crystal & symmetry & theory & result \\
\hline
Zr-Ti-Zn compound Zr2TiZn3 & P4/mmm & r2SCAN & second-order elastic constant C11 154 GPa; second-order elastic constant C12 95.9 GPa; second-order elastic constant C13 101 GPa; second-order elastic constant C33 156 GPa; second-order elastic constant C44 85.6 GPa; second-order elastic constant C66 86.2 GPa \\
La3Ge6N11 & P4bm & r2SCAN & cell volume per atom 14 Å3/atom \\
Ho(OH)2Cl & P21/m & r2SCAN+rVV10 & second-order elastic constant C11 118 GPa; second-order elastic constant C12 52.5 GPa; second-order elastic constant C13 19.5 GPa; second-order elastic constant C22 167 GPa; second-order elastic constant C23 47.2 GPa; second-order elastic constant C33 101 GPa \\
Sc3AlN & Pm-3m & r2SCAN & reflectivity for light of wavelength 450 nm 57 %; reflectivity for light of wavelength 550 nm 50 %; reflectivity for light of wavelength 633 nm 53 %; reflectivity for light of wavelength 650 nm 53 % \\